When Pb3SSeTe(11-20) (P3m1, #156) (4.3 Å film) is calculated with DFT (LDA), the mean nearest-neighbour (NN) spacing is 2.757 Å, the slab thickness d between the centres of the outermost atoms is 2.276 Å and the shortest interatomic distance is 2.666 Å.
We ran PBE0 on Mg3CdH5F3 (Amm2, #38) and found that its theoretical largest energy gap near the Fermi level is 4.784 eV and its theoretical energy separation between the highest filled and lowest empty states is 4.784 eV.